fluorine-assisted abstraction NH3* + F* → NH2* + HF* on Mo(321) precovered with 7.2 F per nm², 1.11 nm² cell; rev-vdW-DF2 (remark: this method missed its lab check on clean surfaces' barriers; an adsorbed state may be short-lived); reverse activation barrier from the separately adsorbed products 0.39 eV